Computed values

| compound | case | method | remark | energy relative to bulk rutile (P42/mnm) [meV per cation] | energy of the bulk counterpart above bulk rutile (P42/mnm) [meV per cation] |
|---|---|---|---|---|---|
| free-standing (111)-cut slab of Pbca TiO$_{2}$ (brookite) containing 6 layers of metal atoms | indexed on a 9.2 × 5.4 × 5.1 Å cell, bare | r2SCAN+rVV10 | not checked against measurements; these methods wrongly put other TiO2 phases below rutile | 218.0 | -15.8 |